First-principles data

Within r2SCAN+rVV10, hexagonal NaSrPt₂ (#187) is found to have a calculated E_gap of 0.00 eV.
La2CoMnO6 (C2/m) was studied in HSE06, where its calculated min. direct gap equals 2.90 eV.
Within HSE06, CsTl2BiF6 (Pmmm) is found to have an atomic volume of 20.7 Å3/atom.
Within optB86b-vdW, tetragonal YSF is found to have a formation energy from the elements of -3.20 eV/atom.